First-principles data

r²SCAN run on Ba2Pt6GaSi in R-3m finished: position of the reflectivity dip = 520 nm, reflectivity at the dip = 48 %
r²SCAN+U run on Rb2MnSbF6 in I4/mmm finished: net magnetization = 0.00 μB/atom
r²SCAN run on CaSn5 in P6/mmm finished: width of the hyperbolic frequency range = 0.00 eV, mean interband ε″ (800–2500 nm) = 68
r²SCAN run on LaZn9In2 in R-3m finished: d_NN(Zn–Zn) = 2.58 Å, minimum zinc–indium bond distance d_min = 3.03 Å, minimum lanthanum–zinc bond distance d_min = 3.14 Å
r²SCAN+U run on Cs2PuI5Cl in Cm finished: average Bader volume of Cs = 42.8 Å^3, average Bader volume of Pu = 20.4 Å^3, average Bader volume of I = 54.0 Å^3, average Bader volume of Cl = 38.5 Å^3
r²SCAN run on AcCH in C2/m finished: Ac 6d PDOS at E_F (states/eV/Ac atom) = 0.54, Ac 5f PDOS at E_F (states/eV/Ac atom) = 0.10, C 2p PDOS at E_F (states/eV/C atom) = 0.23, H 1s PDOS at E_F (states/eV/H atom) = 0.007
r²SCAN run on SrCaPtAu in Amm2 finished: reflectivity (450 nm) = 45 %, reflectivity (550 nm) = 48 %, reflectivity (633 nm) = 43 %, reflectivity (650 nm) = 42 %
r²SCAN run on BaCo2Ga2 in Fddd finished: plasma frequency = 0.54 eV, Fermi velocity v_F (rms) = 1.30 ×10⁵ m/s, ρ_0λ product = 253 ×10⁻¹⁶ Ω m², plasma frequency along the direction where it is lowest = 0.38 eV, ħω_p (max) = 0.67 eV, resistivity–mean free path product along the best axis = 170 ×10⁻¹⁶ Ω m²